formula; space group; method; remark; result
Cs₃YAl₂V₈Si₁₄O₄₆; P1; r2SCAN+U+rVV10; -; energy of formation -2.91 eV/atom
Cr(BF₄)F; C2/c; r2SCAN+U; the magnetic order is undecided; "largest atomic moment 3.10 μB; magnetisation 0.49 T; lead of parallel spins over the best other order 0.0 meV per magnetic atom"
Co2Ru5; Cmcm; r2SCAN meta-GGA; the magnetic order is undecided; "largest atomic moment 2.07 μB; magnetisation 0.50 T; size of the spin polarisation at Fermi level 22 %; lead of parallel spins over the best other order 0.0 meV per magnetic atom"
Mg₂Ga₂O₅; C2/m; r2SCAN meta-GGA; -; energy of formation -2.51 eV/atom